DFT results

r²SCAN+rVV10 gives a surface Ti atom (bonded to 5 N, and to F of the adsorbate; 0.1 Å below the adsorbate-free surface's top heavy atom; one of 4 alike) beside intact adsorbed HfF4 on clean (100) surface of TiN (coverage 0.86 per nm²) a shortest bond length Ti-N of 2.01 Å, a longest bond length Ti-N of 2.25 Å and a bond length Ti-F (to the adsorbate) of 2.22 Å.